crystal  space group  case  method  result
BaCuF4  Cmc21  +3% biaxial strain in the (001) plane, other dimensions held  PBE  mean distance to the nearest neighbour 2.148 Å; shortest distance from Cu to its first shell of neighbours 1.993 Å; longest distance from Cu to its first shell of neighbours 2.216 Å
InGaS$_2$  -  atomically thin sheet, on the lattice of InGaSe2  LDA  mean distance to the nearest neighbour 2.451 Å; height between the outermost atoms 4.711 Å; mean distance from the S site to its 3 nearest neighbours 2.451 Å
α-Si$_3$N$_4$  P31c  +2.4% biaxial strain in the (0001) plane, other dimensions held  LDA  mean distance to the nearest neighbour 1.747 Å; shortest distance from Si to its first shell of neighbours 1.740 Å; longest distance from Si to its first shell of neighbours 1.767 Å
B$_2$NP  Cm  +1.5% biaxial strain in the (001) plane, other dimensions held  PBEsol  mean distance to the nearest neighbour 1.703 Å; shortest distance from B to its first shell of neighbours 1.547 Å; longest distance from B to its first shell of neighbours 1.945 Å
MoSSe  P$\bar{6}$m2  -2.4% uniaxial strain along [1-100], other dimensions held  PBE+D3(BJ)  mean distance to the nearest neighbour 2.446 Å; shortest distance from Se to its first shell of neighbours 2.499 Å; longest distance from Se to its first shell of neighbours 2.513 Å
SnSiC$_2$  P6$_3$mc  on the lattice of PbSiC2  PBEsol  mean distance to the nearest neighbour 1.993 Å; mean distance from the Sn site to its 4 nearest neighbours 2.170 Å
AlCl3  -  2D sheet, +1% biaxial strain in its plane  PBE  mean distance to the nearest neighbour 2.354 Å; height between the outermost atoms 2.671 Å; shortest distance from Cl to its first shell of neighbours 2.354 Å; longest distance from Cl to its first shell of neighbours 2.354 Å
Hf$_3$ZrN$_4$  Cmmm  +2% biaxial strain in the (001) plane, other dimensions held  PBE  mean distance to the nearest neighbour 2.285 Å; shortest distance from N to its first shell of neighbours 2.259 Å; longest distance from N to its first shell of neighbours 2.359 Å
cubic perovskite CsCaF3  Pm-3m  +3.38% shear strain between [110] and [001]  PBEsol  mean distance to the nearest neighbour 2.428 Å; shortest distance from F to its first shell of neighbours 2.249 Å; longest distance from F to its first shell of neighbours 2.249 Å
rutile GeO$_2$  -  +3.38% shear strain between [110] and [001]  PBEsol  mean distance to the nearest neighbour 1.873 Å; shortest distance from Ge to its first shell of neighbours 1.861 Å; longest distance from Ge to its first shell of neighbours 1.918 Å
Si5GeN8  Pm  +1.5% uniaxial strain along [100], other dimensions held  PBEsol  mean distance to the nearest neighbour 1.750 Å; shortest distance from N to its first shell of neighbours 1.726 Å; longest distance from N to its first shell of neighbours 1.845 Å
Sr$_2$ZrTiO$_6$  P4/mcc  +3% biaxial strain in the (001) plane, other dimensions held  PBEsol  mean distance to the nearest neighbour 2.147 Å; shortest distance from Sr to its first shell of neighbours 2.681 Å; longest distance from Sr to its first shell of neighbours 3.103 Å
Au$_2$AsPO$_8$  C2  +1.5% biaxial strain in the (001) plane, other dimensions held  PBE  mean distance to the nearest neighbour 1.708 Å; shortest distance from As to its first shell of neighbours 1.734 Å; longest distance from As to its first shell of neighbours 1.738 Å
monoclinic InSe  -  +2.25% uniaxial strain along [010], other dimensions held  PBE+D3(BJ)  mean distance to the nearest neighbour 2.687 Å; shortest distance from Se to its first shell of neighbours 2.687 Å; longest distance from Se to its first shell of neighbours 2.741 Å
theta-Al2O3  C2/m  +3.38% shear strain between [001] and [010]  PBE  mean distance to the nearest neighbour 1.801 Å; shortest distance from O to its first shell of neighbours 1.771 Å; longest distance from O to its first shell of neighbours 2.068 Å
SiGe  I$\bar{4}$m2  +3% uniaxial strain along [110], other dimensions held  PBEsol  mean distance to the nearest neighbour 2.415 Å; shortest distance from Si to its first shell of neighbours 2.394 Å; longest distance from Si to its first shell of neighbours 2.423 Å
CdBr$_2$  -  atomically thin sheet  PBE  mean distance to the nearest neighbour 2.824 Å; height between the outermost atoms 3.144 Å; lattice constant a 4.063 Å; mean distance from the Br site to its 3 nearest neighbours 2.824 Å
Ba2RuTaO6  Fm-3m  +3% uniaxial strain along [001], other dimensions held  PBEsol  mean distance to the nearest neighbour 2.176 Å; shortest distance from Ru to its first shell of neighbours 2.034 Å; longest distance from Ru to its first shell of neighbours 2.107 Å
Pb$_4$S$_3$Se  R$\bar{3}$m  -3% biaxial strain in the (0001) plane, other dimensions held  PBEsol  mean distance to the nearest neighbour 2.904 Å; shortest distance from Se to its first shell of neighbours 2.974 Å; longest distance from Se to its first shell of neighbours 2.974 Å
MoAl  Cmmm  on the lattice of TaAl  PBE  mean distance to the nearest neighbour 2.830 Å; mean distance from the Mo site to its 12 nearest neighbours 2.884 Å
ZrSnS2Se2  C2  +3% uniaxial strain along [010], other dimensions held  PBE  mean distance to the nearest neighbour 2.470 Å; shortest distance from Se to its first shell of neighbours 2.558 Å; longest distance from Se to its first shell of neighbours 2.571 Å
F12Li2TiW  R-3m  +3% biaxial strain in the (0001) plane, other dimensions held  PBE+D3(BJ)  mean distance to the nearest neighbour 1.863 Å; shortest distance from F to its first shell of neighbours 1.857 Å; longest distance from F to its first shell of neighbours 1.896 Å
LaAlTa$_2$S$_8$  Cm  -3% biaxial strain in the (001) plane, other dimensions held  PBE  mean distance to the nearest neighbour 2.323 Å; shortest distance from La to its first shell of neighbours 2.847 Å; longest distance from La to its first shell of neighbours 3.028 Å
Ta$_5$NbV$_2$C$_8$  P2/m  +1.5% uniaxial strain along [100], other dimensions held  r2SCAN  mean distance to the nearest neighbour 2.188 Å; shortest distance from Nb to its first shell of neighbours 2.208 Å; longest distance from Nb to its first shell of neighbours 2.233 Å
SbFeNi$_2$O$_6$  R3  +2% biaxial strain in the (0001) plane, other dimensions held  PBE  mean distance to the nearest neighbour 1.995 Å; shortest distance from O to its first shell of neighbours 1.965 Å; longest distance from O to its first shell of neighbours 2.241 Å
TaMoSe$_4$  -  atomically thin sheet, +2% uniaxial strain in its plane, at right angles to a shortest lattice vector, other dimensions held  r2SCAN  mean distance to the nearest neighbour 2.565 Å; height between the outermost atoms 3.302 Å; shortest distance from Se to its first shell of neighbours 2.556 Å; longest distance from Se to its first shell of neighbours 2.609 Å
AuPb4  Ccce  +5.4% shear strain between [100] and [001]  PBEsol  mean distance to the nearest neighbour 2.927 Å; shortest distance from Au to its first shell of neighbours 2.905 Å; longest distance from Au to its first shell of neighbours 3.040 Å
Hf$_2$GeSiSe$_2$  P$\bar{4}$m2  on the lattice of Hf2GeSiTe2  PBEsol  mean distance to the nearest neighbour 2.750 Å; mean distance from the Se site to its 4 nearest neighbours 2.822 Å
MgGa$_3$  Pm$\bar{3}$m  on the lattice of LuGa3  PBEsol  mean distance to the nearest neighbour 2.930 Å; mean distance from the Mg site to its 12 nearest neighbours 2.930 Å
Sc$_3$Fe$_2$Si$_3$  Cmcm  +1.12% shear strain between [100] and [010]  LDA  mean distance to the nearest neighbour 2.425 Å; shortest distance from Si to its first shell of neighbours 2.217 Å; longest distance from Si to its first shell of neighbours 3.020 Å
ZnO  -  atomically thin sheet  PBE  mean distance to the nearest neighbour 2.015 Å; height between the outermost atoms 0.000 Å; lattice constant a 2.850 Å; mean distance from the Zn site to its 4 nearest neighbours 2.015 Å
SbI3  -  sheet  PBE  mean distance to the nearest neighbour 3.059 Å; height between the outermost atoms 3.579 Å; lattice constant a 7.661 Å; mean distance from the Sb site to its 6 nearest neighbours 3.059 Å